DFT results

Crystal & Symmetry & System & Method & Remark & Result \\
\hline
calcite-type iron borate & - & (10-11) surface, outermost layer a half-occupied layer of Fe, subsurface O, from the bulk band edges & r2SCAN+U & - & ionization potential (IP) 8.03 eV \\
hafnium oxide (HfO$_{2}$) & Pca2$_{1}$ & fluorine replacing oxygen neighboring magnesium replacing hafnium & PBE0 & the host may rearrange around F_O–Mg_Hf(+1) & E(+1/-1) - E$_{VBM}$ 1.40 eV \\
YV$_{0.75}$Cr$_{0.25}$O$_{3}$ & Pnma & random alloy & r2SCAN+U & - & formation energy -3.27 eV/atom \\
diamond cubic silicon & - & bismuth at a substitutional site neighboring carbon at a substitutional site & hybrid DFT (HSE06) & - & magnetic moment (q = +1) 0 μB; magnetic moment (q = 0) 1 μB; magnetic moment (q = -1) 0 μB \\
Li3NbO4 & P2/c & (011) surface, ending in Li2O over O & DFT (r2SCAN) & - & calculated band gap at the surface 4.40 eV \\
Cu$_{2}$SiSe$_{3}$ & Cc & phosphorus replacing silicon & r2SCAN with HSE06 band edges & - & E(+1/0) - E$_{VBM}$ 0.44 eV; E$_{CBM}$ - E(+1/0) 0.96 eV; E(0/-1) - E$_{VBM}$ 0.84 eV; E$_{CBM}$ - E(0/-1) 0.56 eV \\
hafnium tungstate (HfW$_{2}$O$_{8}$) & P-3m1 & - & r2SCAN+rVV10 & - & atomic volume 15.4 Å^3/atom \\
cubic Y2O3 & Ia-3 & Zn on Y's site & hybrid DFT (HSE06) & - & magnetic moment (q = 0) 1 μB; magnetic moment (q = -1) 0 μB \\